monoclinic hafnia [P2_1/c, no. 14], oxygen interstitial
functional: r2SCAN with HSE06 band edges
N_unpaired (q = +2): 0.00
N_unpaired (q = +1): 1
N_unpaired (q = 0): 0.00
N_unpaired (q = -2): 0.00

SrSeO3 [P21/m], Li on Sr's site
functional: r2SCAN with HSE06 band edges
remark: further charges may be stable
N_unpaired (q = 0): 1
N_unpaired (q = -1): 0.00

Na4MgTeO6 [C2], F on O's site, site 4c at 0.24 0.35 0.71
functional: r2SCAN with HSE06 band edges
N_unpaired (q = +1): 0.00
N_unpaired (q = 0): 1
N_unpaired (q = -1): 0.00

La2Ti2SiO9 [C2/m, no. 12], titanium vacancy, site 4g at 0 0.24 0
functional: r2SCAN with HSE06 band edges
N_unpaired (q = +3): 1
N_unpaired (q = +2): 0.00
N_unpaired (q = +1): 1
N_unpaired (q = -1): 1
N_unpaired (q = -2): 0.00
N_unpaired (q = -3): 1

InGa3N4 (indium gallium nitride) [P-43m, no. 215], nitrogen-on-gallium antisite defect
functional: r2SCAN with HSE06 band edges
N_unpaired (q = +2): 0.00
N_unpaired (q = 0): 0.00
N_unpaired (q = -1): 1

LiN3 (lithium azide) [C2/m, no. 12], phosphorus atom occupying a nitrogen lattice site, site 2d at 0 0.5 0.5
functional: r2SCAN with HSE06 band edges
N_unpaired (q = +1): 1
N_unpaired (q = 0): 0.00
N_unpaired (q = -1): 1
N_unpaired (q = -2): 0.00

In(SeO3)(OH) [P-1, no. 2], oxygen vacancy, site 2i at 0.14 0.16 0.71
functional: r2SCAN with HSE06 band edges
remark: further charges may be stable
N_unpaired (q = +2): 0.00
N_unpaired (q = +1): 1
N_unpaired (q = 0): 0.00

BaPt2S3 (barium platinum sulfide) [P4_12_12, no. 92], chlorine atom occupying a sulfur lattice site, site 8b at 0.17 0.26 0.75
functional: r2SCAN with HSE06 band edges
N_unpaired (q = +1): 0.00
N_unpaired (q = 0): 1
N_unpaired (q = -1): 0.00

Ca4(CN2)N2 [Pnma, no. 62], calcium vacancy, site 4c at 0.38 0.25 0.88
functional: r2SCAN with HSE06 band edges
N_unpaired (q = -1): 1
N_unpaired (q = -2): 0.00

w-aluminum nitride, aluminum interstitial
functional: r2SCAN with HSE06 band edges
N_unpaired (q = +3): 0.00
N_unpaired (q = +2): 1
N_unpaired (q = +1): 0.00
N_unpaired (q = 0): 1
N_unpaired (q = -1): 0.00
N_unpaired (q = -2): 1

GaAlP2 (gallium aluminum phosphide) [R3m, no. 160], chromium atom occupying a gallium lattice site
functional: r2SCAN with HSE06 band edges
N_unpaired (q = +1): 2
N_unpaired (q = 0): 3
N_unpaired (q = -1): 4
N_unpaired (q = -2): 5

Cu2CdGeSe2S2 [Fmm2, no. 42], germanium vacancy
functional: r2SCAN with HSE06 band edges
N_unpaired (q = +2): 0.00
N_unpaired (q = +1): 1
N_unpaired (q = 0): 0.00
N_unpaired (q = -1): 1
N_unpaired (q = -3): 1